Simulation summary

crystal; symmetry; functional; result
CaLaMnFeO6; Pc; r2SCAN+U; "site-projected magnetic moment of Mn 2.78 μ_B; site-projected magnetic moment of Fe 3.92 μ_B"
K4IBr2Cl; Imma; r2SCAN+rVV10 shifted to the HSE06 gap; "photon energy at which the direct absorption coefficient reaches 1 μm⁻¹ 5.36 eV; calculated absorption onset relative to the band gap 0.17 eV; photon energy at which the direct absorption coefficient reaches 10 μm⁻¹ 6.38 eV; direct optical absorption coefficient α at λ = 589 nm 0.00 per μm; ideal solar conversion efficiency of a 0.5 micron thick PV cell without phonon-assisted absorption 0.0 %"
barium copper telluride BaCu4Te3; Cmcm; r2SCAN shifted to the HSE06 gap; "calculated absorption onset relative to the band gap 0.36 eV; photon energy at which the direct absorption coefficient reaches 10 μm⁻¹ 2.06 eV; direct optical absorption coefficient α at λ = 589 nm 11 per μm; ideal solar conversion efficiency of a 0.5 micron thick PV cell without phonon-assisted absorption 10.8 %"
La-Ag-Au-Zn compound La2AgAuZn4; Amm2; r²SCAN; "plasma frequency 3.77 eV; rms band velocity at the Fermi level 4.40 ×10⁵ m/s; resistivity–mean free path product (ρλ) 16.3 ×10⁻¹⁶ Ω m²; min. plasma freq. 3.40 eV; maximum Drude plasma frequency 4.20 eV; product of resistivity and electron mean free path along the most favourable axis 13.9 ×10⁻¹⁶ Ω m²"
thallium thulium neptunium selenide Tl2TmNpSe4; P2/m; r2SCAN+rVV10; "n-type DOS effective mass 1.5 m_e; effective density of states at the conduction band edge at 300 K 4.5e+19 cm⁻³; separation between the lowest conduction band and the next one of the same spin 0.00 eV; hole effective mass m_h* 0.74 m_e; valence-band density-of-states effective mass 3.5 m_e; effective density of states at the valence band edge at 300 K 1.7e+20 cm⁻³"
Pd-Au-Ga compound Pd3Au2Ga8; Cmmm; r²SCAN; "width of the energy range where the principal components of Re ε differ in sign 0.00 eV; average imaginary part of the interband relative permittivity (800–2500 nm) 51"
Ba-Au-Ga compound BaAu2Ga; Pmmn; r²SCAN; "n(Ba 5p) per atom summed over filled states 6.0; barycentre of the filled part of the Ba 5p band referenced to the Fermi energy -13.95 eV; n(Au 5d) per atom summed over filled states 9.7; barycentre of the filled part of the Au 5d band referenced to the Fermi energy -4.71 eV; n(Ga 4s) per atom summed over filled states 1.5; barycentre of the filled part of the Ga 4s band referenced to the Fermi energy -6.18 eV"
Sc4GeC2Sb; P-6m2; r²SCAN; "spectral reflectance R(λ) at 450 nm 47 %; spectral reflectance R(λ) at 550 nm 53 %; spectral reflectance R(λ) at 633 nm 57 %; spectral reflectance R(λ) at 650 nm 57 %"
Mg-Hf-In compound Mg2HfIn4; Cmmm; r²SCAN; "zz component of the Mg electric-field-gradient tensor in its principal axis system 0.25 ×10²¹ V/m²; quadrupole asymmetry parameter for magnesium 0.85; size of the Mg NMR quadrupolar coupling C_Q 1.21 MHz; highest pure quadrupole resonance frequency of magnesium 0.328 MHz; zz component of the Hf electric-field-gradient tensor in its principal axis system 9.79 ×10²¹ V/m²; quadrupole asymmetry parameter for hafnium 0.67"
Y3ONSe2; C2/m; r²SCAN; elastic stiffness constant C46 6.2 GPa
zirconium cobalt silicide ZrCoSi; Cmcm; r²SCAN; "minimum cobalt–silicon bond distance d_min 2.33 Å; minimum zirconium–silicon bond distance d_min 2.73 Å"
Sc5RuRh4; P4/mmm; r²SCAN; "imaginary part of the interband dielectric function at 0.5 eV 100; imaginary part of the interband dielectric function at 0.75 eV 62; imaginary part of the interband dielectric function at 1 eV 41; imaginary part of the interband dielectric function at 1.25 eV 26; imaginary part of the interband dielectric function at 1.5 eV 18; imaginary part of the interband dielectric function at 2 eV 9.8"